DFT results

Cs$_3$NbO$_4$ (#121) | r²SCAN | CBM effective mass 0.52 mₑ
ScNbO4 (Cmmm), +1.6% uniaxial strain along [100] | HSE06 | CBM effective mass 0.83 mₑ
chalcopyrite CuAlTe$_2$, uniaxial strain ∥ [001]: -2.25% | PBEsol | CBM effective mass 0.10 mₑ
AlGa$_4$NP$_4$ (#1), under biaxial strain of -2.4% in the (001) plane, other dimensions fixed | PBEsol | CBM effective mass 0.33 mₑ
ThRhP (#216) | HSE06 | CBM effective mass 0.28 mₑ
RbYbO$_2$ (#166) | HSE06 | CBM effective mass 0.54 mₑ
C$_2$H$_9$N$_{11}$O$_8$ (#15), at a pressure of 0.5 GPa | HSE06+D3(BJ) | CBM effective mass 4.79 mₑ
PdS$_2$Br$_6$ (#2), at the lattice parameters of PdSe$_2$Br$_6$ | SCAN+rVV10 | CBM effective mass 1.65 mₑ
AgCd$_2$AlSe$_4$ (#8) | mTASK | CBM effective mass 0.20 mₑ
Al$_7$PAs$_6$ (#160) | r²SCAN | CBM effective mass 0.32 mₑ
Sn$_2$BiScSe$_2$S$_3$ (#8), under biaxial strain of +3.6% in the (001) plane, other dimensions fixed | PBEsol (remark: doubtful) | CBM effective mass 0.25 mₑ
Rn (#194) | HSEsol | CBM effective mass 0.37 mₑ
C$_6$H$_2$Br$_2$N$_2$O (#19) | LDA | CBM effective mass 4.18 mₑ
CdHgZn6Te8 (Cm) | PBEsol | CBM effective mass 0.06 mₑ
FeSi$_2$C$_6$P$_6$ (#162) | rVV10 | CBM effective mass 0.45 mₑ
Sr$_2$ZnO$_2$I$_2$ (#12) | LDA | CBM effective mass 0.31 mₑ
Al2S3 (Imm2) | HSE06 | CBM effective mass 0.41 mₑ
Sr$_2$Ca$_2$Sb$_2$S (#139), +6.75% [001]/[110] shear strain | GLLB-SC | CBM effective mass 0.32 mₑ
C$_4$H$_8$N$_{12}$O$_6$ (#14) | PBEsol+D3(BJ) | CBM effective mass 3.41 mₑ
Ag2Se (Cmcm) | PBEsol | CBM effective mass 0.19 mₑ; vs experimental value: Ag2Se (P212121): electron mass = 0.1 m_e (in equilibrium with selenium)
Ag2ZnSiSe2Te2 (C2), +2% uniaxial strain along [100] | PBEsol (remark: doubtful: the gap is so narrow that the bands may be inverted) | CBM effective mass 0.06 mₑ
C$_5$H$_3$I$_2$N (#42), at a pressure of 1 GPa | rVV10 | CBM effective mass 0.80 mₑ
SrMg$_5$P$_4$ (#164) | r²SCAN | CBM effective mass 0.47 mₑ
InAl$_3$As$_2$P$_2$ (#156), ε = -1.5% along [11-20], all other strain components zero | OFR2 | CBM effective mass 0.37 mₑ
CaH$_4$O$_2$Br$_2$ (#12) | PBEsol | CBM effective mass 0.42 mₑ
C16H11IO (P1), at 2 GPa | HSE06+D3(BJ) | CBM effective mass 2.10 mₑ
Al$_2$Si$_2$O$_7$ (#227) | r²SCAN | CBM effective mass 0.39 mₑ
Nb$_2$MoO$_8$ (#35) | PBEsol | CBM effective mass 1.24 mₑ
CdAl$_4$SbAs$_3$Se (#6), (100) in-plane biaxial strain of +2.25% | r²SCAN | CBM effective mass 0.12 mₑ
Cd$_2$Zn$_2$Se$_3$Te (#5), under biaxial strain of +1% in the (001) plane, other dimensions fixed | r²SCAN | CBM effective mass 0.10 mₑ
InAl4P4Sb (R3m), +3% biaxial strain in the (0001) plane, other dimensions held | SCAN | CBM effective mass 0.38 mₑ
Tl$_2$VSCl$_5$ (#107) | LAK | CBM effective mass 2.01 mₑ